DFT results

With GGA-PBEsol, we obtain for InAlCdS2Te2 (space group C2) a calculated smallest direct gap of 1.113 eV.
With r²SCAN, we obtain for Cr6TaGe6 (space group P6/mmm) a volume of 13 Å³/atom.
Calculations on In5AgAuNi5 (space group Cm) with SevenNet-l3i5 (machine-learned potential) yield a volume of 18 Å³/atom.
Calculations on InCsBr3 (space group R-3) with SevenNet-l3i5 (machine-learned potential) yield a volume of 40 Å³/atom.